{"compound": "rhombohedral PbGeO3", "space_group": "No. 148", "method": "DD-r2SCANH with spin-orbit coupling", "computed band gap [eV]": 4.93, "observed": "PbGeO3 (phase not stated): optical gap 3.94 eV (powder, nanostructure, flower-like microstructures of nanorods 100-300 nm wide, optical absorption edge)"}